First-principles data

At the rev-vdW-DF2 level, the band of the Hf-O stretch of O bonded to Hf and Zn (mixed with the motion of the slab's own bonds; one mode per cell) at the reacting site after the step Hf-O-H* + ZnEt2 → Hf-O-ZnEt* + C2H6 (earlier: HfCl4 binds at O-H and loses Cl as HCl, then H2O replaces the grafted group's Cl with OH, releasing HCl (three times)) on (101) surface of α-cristobalite SiO2 with 4.9 Q³ silanols/nm² (lateral cell size 1.6 nm²) (remark: not checked against measurements; the product may have lower forms; less sure, as it couples to atoms that were held) shows an infrared intensity I⊥ (per cell, field perpendicular to the surface plane) of 10 km/mol.
At the DFT-PBEsol level, the band of the symmetric C-H stretch of CH3 bonded to C (one mode per cell) at the reacting site before the step O-H* + O-ZnEt* → (O)2Zn* + C2H6 (earlier: ZnEt2 binds at O-H and loses Et as C2H6) on amorphous InGaZnO4 with 6.9 OH per nm² (1.2 nm² cell) (remark: not checked against measurements; one small patch, and a learned potential made the glass) shows an infrared intensity I⊥ (per cell, field perpendicular to the surface plane) of 7.3 km/mol.
At the DFT-PBEsol level, the band of the rock of CH3 bonded to C (the higher in wavenumber of 2 such; one mode per cell) at the reacting site after the step Pt(MeCp)Me3 → Pt(MeCp)Me2* + Me* on Ru(0001) + 1/4 ML O (hcp hollows, 2×2) (lateral cell size 1.0 nm²) (remark: not checked against measurements; the product may have lower forms) shows an infrared intensity I⊥ (per cell, field perpendicular to the surface plane) of 3.8 km/mol.
According to rev-vdW-DF2, the band of the antisymmetric N-H stretch of weakly hydrogen-bonded NH2 bonded to Hf and Si (one mode per cell) at the reacting site after the step N-H* + HfCl4 → N-HfCl3* + HCl on β-phase Si3N4 (0001) surface with areal densities of 6.0 NH2/nm² and 6.0 NH/nm² (lateral cell size 1.5 nm²) (remark: not checked against measurements; the product may have lower forms) has an infrared intensity I⊥ (per cell, field perpendicular to the surface plane) of 11 km/mol.
At the rev-vdW-DF2 level, the band of the bend of OH bonded to two Hf (the 2nd highest in wavenumber of 6 such; one mode per cell) at the reacting site before the step O-H* + O-HfCl3* → (O)2HfCl2* + HCl (earlier: HfCl4 binds at O-H and loses Cl as HCl) on amorphous HfO2 surface with 6.7 OH groups per nm² (lateral cell size 1.2 nm²) (remark: not checked against measurements; one small patch, and a learned potential made the glass) shows an infrared intensity I⊥ (per cell, field perpendicular to the surface plane) of 0.2 km/mol.
At the rev-vdW-DF2 level, the band of the antisymmetric deformation of CH3 bonded to C (2 modes per cell) at the reacting site after the step EtSH → SEt* + H* (EtSH dissociates at a bond to H) on bare W(110) (1.1 nm² cell) (remark: not checked against measurements; the product may have lower forms) shows an infrared intensity I⊥ (per cell, field perpendicular to the surface plane) of 3.4 km/mol.
According to r²SCAN+rVV10, the band of the umbrella of CH3 bonded to Mo and Si (mixed with the antisymmetric deformation of CH3 bonded to Mo and Si; 3 modes per cell) at the reacting site before the step Cl* + SiMe3* → SiMe3Cl (earlier: SiMe3Cl dissociates at its bond to Cl) on bare Mo(110) (1.1 nm² cell) (remark: not checked against measurements) has an infrared intensity I⊥ (per cell, field perpendicular to the surface plane) of 2.7 km/mol.
At the DFT-PBEsol level, the band of the O-H stretch of weakly hydrogen-bonded OH bonded to two Al (the lower in wavenumber of 2 such; one mode per cell) at the reacting site before the step O-H* + O-SiMe2(NMe2)* → (O)2SiMe2* + HNMe2 (earlier: SiMe2(NMe2)2 binds at O-H and loses NMe2 as HNMe2) on hydroxylated α-Al2O3(0001) surface with 15.3 bridging OH groups per nm² (lateral cell size 1.4 nm²) (remark: not checked against measurements; rough, from few k-points) shows an IR band intensity per simulation cell (sum over both field directions parallel to the surface) of 33 km/mol.
According to rev-vdW-DF2, the band of the rock of BH2 bonded to Si (one mode per cell) at the reacting site after the step BH3(g) → BH2* + H* (at the two atoms of one dimer (bare Si and bare Si)) on clean Si0.5Ge0.5(001)-2×1 (2.5 nm² cell) (remark: not checked against measurements; the product may have lower forms) has an infrared intensity I⊥ (per cell, field perpendicular to the surface plane) of 0.0 km/mol.
At the r²SCAN+rVV10 level, the band of the torsion of OH bonded to Si (the higher in wavenumber of 2 such; one mode per cell) at the reacting site after the step O-H* + MoO2Cl2 → O-MoO2Cl* + HCl on Si(111) slab bearing a single chemisorbed OH on every top-layer atom (lateral cell size 1.2 nm²) (remark: not checked against measurements; an idealized termination; the product may have lower forms) shows an infrared intensity I⊥ (per cell, field perpendicular to the surface plane) of 0.7 km/mol.
At the rev-vdW-DF2 level, the band of the bend of OH bonded to two La (mixed with the bend of OH bonded to three La; one mode per cell) at the reacting site after the step O-H* + HfCl4 → O-HfCl3* + HCl on hydroxyl-terminated hexagonal La2O3(0001) with a surface OH density of 10.0 nm⁻² (lateral cell size 1.2 nm²) (remark: not checked against measurements; one of several forms of this termination; the product may have lower forms; less sure, as it couples to atoms that were held) shows an infrared intensity I⊥ (per cell, field perpendicular to the surface plane) of 1.4 km/mol.
According to rev-vdW-DF2, the band of the scissor of NH2 bonded to Ga and Hf (mixed with the scissor of NH2 bonded to Ga; one mode per cell) at the reacting site after the step N-H* + HfCl4 → N-HfCl3* + HCl on saturated GaN(10-10) with one Ga–NH2 bond per topmost Ga and one N–H bond per topmost N (lateral cell size 1.0 nm²) (remark: not checked against measurements; the product may have lower forms) has an infrared intensity I⊥ (per cell, field perpendicular to the surface plane) of 2.2 km/mol.
According to r²SCAN+rVV10, the band of the umbrella of CH3 bonded to Pt (2 modes per cell) at the reacting site after the step Pt(MeCp)Me3 → Pt(MeCp)Me2* + Me* on bare (111)-oriented Ir (lateral cell size 1.0 nm²) (remark: not checked against measurements; other bonds also changed, which the equation doesn't show; the product may have lower forms) has an infrared intensity I⊥ (per cell, field perpendicular to the surface plane) of 7.7 km/mol.
At the r²SCAN+rVV10 level, the band of the rock of CH3 bonded to N (mixed with the umbrella of CH3 bonded to Si; the highest in wavenumber of 3 such; one mode per cell) at the reacting site after the step SiMe3* → SiMe2* + Me* (earlier: SiMe3(NMe2) dissociates at its bond to NMe2) on bare Al(111) (1.1 nm² cell) (remark: not checked against measurements; the product may have lower forms) shows an infrared intensity I⊥ (per cell, field perpendicular to the surface plane) of 0.7 km/mol.